Simulation summary

nickel disilicide (NiSi2), slab cut parallel to the (111) plane, around 12 angstroms thick, outermost silicon swapped out for titanium | PBEsol | calculated band gap 0.00 eV
(11-20) BaAg2S2 surface in P-3m1, 8.8-Å-thick slab | HSE06@PBE | calculated band gap 2.07 eV
(010) HfTiSi2 surface in P2_1/m, 3.7-Å-thick slab | PBEsol | calculated band gap 0.00 eV
RuIrGeSi in P4mm, (110) surface, 4.1 Å film | r²SCAN | calculated band gap 0.00 eV
(11-20) SnSi3 surface in P3m1, 8.1 Å thick hydrogen-passivated film | HSE03 | calculated band gap 1.99 eV
Li2TaNbO6 in R3 | HSE06@PBE | calculated band gap 5.47 eV
Rb2B2SeS5 in P21 | HSE06@PBE | calculated band gap 3.18 eV
(001) KO4Br surface in I4_1/a, 13.0-Å-thick slab | HSE06@PBE | calculated band gap 5.20 eV
(110) CrTiHfN3 surface in I4mm, 8.6-Å-thick slab | PBEsol | calculated band gap 0.00 eV
GeSi5 in P3m1 | HSE06@PBE | calculated band gap 1.15 eV
MgCdInGa3O8 in R3m | HSE06@PBE | calculated band gap 3.49 eV
YInZn2Si2N6 in P1 | r2SCAN+rVV10 | calculated band gap 2.27 eV
WMoO6 in Pmn2_1, two-dimensional crystal, layer number N = 1 | HSE06@PBE | calculated band gap 2.75 eV
HfSiC2 in R3m | GLLB-SC | calculated band gap 2.37 eV
(100) Al2BP3 surface in I-4m2, 7.2-Å-thick slab | HSE06@PBE | calculated band gap 1.02 eV
ilmenite-type sodium niobium oxide in R-3 | HSE06+D3(BJ) | calculated band gap 5.61 eV [experiment: NaNbO3 (Pbcm): band gap = 3.4 eV (photoconductivity)]